| Formula | Case | Theory | Remark | Total electron-impact ionization cross section at 50 eV [Å²] | Total electron-impact ionization cross section at 70 eV [Å²] | Total electron-impact ionization cross section at 100 eV [Å²] | Total electron-impact ionization cross section at 200 eV [Å²] | Total electron-impact ionization cross section at 500 eV [Å²] | Total electron-impact ionization cross section at 1000 eV [Å²] |
|---|---|---|---|---|---|---|---|---|---|
| gaseous Mo(EtCp)2H2 | name: bis(ethylcyclopentadienyl)dihydridomolybdenum | binary-encounter-Bethe (BEB) theory on Hartree-Fock orbitals with an ωB97M-V threshold | not checked against measurements; Hartree-Fock's electronic state may differ from DFT's | 37.0 | 38.9 | 37.7 | 29.7 | 17.3 | 10.5 |